Relaxed structures from a DFT study of a free-standing 1.14 nm thick (110) film of Cu (Fm-3m); 9 atomic layers, with 5.5 H atoms/nm² adsorbed in an ordered layer on the top face

They can include metastable forms, forms that only their symmetry keeps from distorting, and reference structures, such as a clean host or a free molecule. Many lattices were held, and may come from another functional.

A film (18 Cu and 1 H atoms), relaxed in PBEsol:
19
Lattice="2.5284 3.5756 0 -2.5284 3.5756 0 0 0 25.1" pbc="T T F"
Cu -0.01 3.581 7.603
Cu 2.518 3.577 7.604
Cu 1.253 1.792 8.737
Cu 1.256 5.367 8.738
Cu -0.005 3.58 10.039
Cu 2.522 3.579 10.039
Cu -1.262 1.793 11.29
Cu 1.262 1.792 11.291
Cu -2.52 3.575 12.543
Cu 0.009 3.587 12.544
Cu -1.232 1.794 13.814
Cu -1.254 5.369 13.815
Cu -2.495 3.569 15.046
Cu 0.034 3.593 15.045
Cu -1.236 1.793 16.379
Cu -1.199 5.369 16.381
Cu -2.476 3.6 17.504
Cu 0.053 3.563 17.504
H 0.048 1.794 17.697

A film (18 Cu and 1 H atoms), relaxed in PBEsol:
19
Lattice="2.5284 3.5756 0 -2.5284 3.5756 0 0 0 25.1" pbc="T T F"
Cu -2.524 3.578 7.591
Cu 0.003 3.578 7.591
Cu -1.26 1.793 8.722
Cu -1.26 5.365 8.733
Cu 0.002 0.009 10.031
Cu 0.006 3.584 10.031
Cu -1.26 1.807 11.272
Cu 1.268 1.796 11.288
Cu -0.001 0.018 12.539
Cu 0.009 3.593 12.539
Cu -1.26 1.819 13.783
Cu 1.268 1.799 13.827
Cu 0 0.03 15.046
Cu 0.007 3.606 15.046
Cu -1.26 1.832 16.298
Cu 1.268 1.885 16.418
Cu 0.008 0.085 17.511
Cu -0.001 3.66 17.511
H -1.26 4.653 18.044

A film (18 Cu and 1 H atoms), relaxed in r2SCAN:
19
Lattice="2.5284 3.5756 0 -2.5284 3.5756 0 0 0 25.1" pbc="T T F"
Cu 0.006 0.03 7.553
Cu 0.001 3.606 7.553
Cu -1.26 1.817 8.691
Cu 1.268 1.818 8.698
Cu 0.001 0.029 10.009
Cu 0.006 3.604 10.009
Cu -1.26 1.821 11.257
Cu 1.268 1.811 11.27
Cu -0.002 0.025 12.534
Cu 0.01 3.601 12.534
Cu -1.26 1.818 13.784
Cu 1.268 1.797 13.831
Cu 0 0.023 15.062
Cu 0.008 3.598 15.062
Cu -1.26 1.814 16.314
Cu 1.268 1.867 16.439
Cu 0.007 0.064 17.543
Cu 0.001 3.64 17.543
H -1.26 4.556 18.136

A film (18 Cu and 1 H atoms), relaxed in PBEsol:
19
Lattice="2.5284 3.5756 0 -2.5284 3.5756 0 0 0 25.1" pbc="T T F"
Cu -2.523 3.58 7.615
Cu 0.006 3.58 7.616
Cu -1.251 1.788 8.752
Cu -1.251 5.371 8.752
Cu -2.493 3.58 10.06
Cu 0.027 3.58 10.061
Cu -1.22 1.784 11.305
Cu -1.22 5.376 11.305
Cu -2.463 3.58 12.574
Cu 0.049 3.58 12.576
Cu -1.193 1.781 13.83
Cu -1.193 5.379 13.83
Cu -2.444 3.58 15.093
Cu 0.09 3.58 15.094
Cu -1.161 1.834 16.366
Cu -1.161 5.326 16.366
Cu -2.448 3.58 17.575
Cu 0.143 3.58 17.575
H 1.377 3.58 18.638

A film (18 Cu and 1 H atoms), relaxed in r2SCAN:
19
Lattice="2.5284 3.5756 0 -2.5284 3.5756 0 0 0 25.1" pbc="T T F"
Cu -2.482 3.58 7.577
Cu 0.05 3.58 7.577
Cu -1.217 1.791 8.723
Cu -1.217 5.369 8.723
Cu -2.479 3.58 10.042
Cu 0.045 3.58 10.042
Cu -1.216 1.785 11.293
Cu -1.216 5.375 11.293
Cu -2.472 3.58 12.575
Cu 0.045 3.58 12.575
Cu -1.208 1.784 13.835
Cu -1.208 5.376 13.835
Cu -2.468 3.58 15.108
Cu 0.074 3.58 15.108
Cu -1.181 1.843 16.386
Cu -1.181 5.316 16.386
Cu -2.475 3.58 17.612
Cu 0.125 3.58 17.613
H 1.355 3.58 18.683
